Simulation summary

## WO(OH)Cl2 adsorbate on the silicon-terminated (112) face of tetragonal-phase WSi2
rev-vdW-DF2 results
remark: the surface itself rearranges
longest W-O bond length within the adsorbate: 2.28 Å
O-H bond length within the adsorbate: 0.99 Å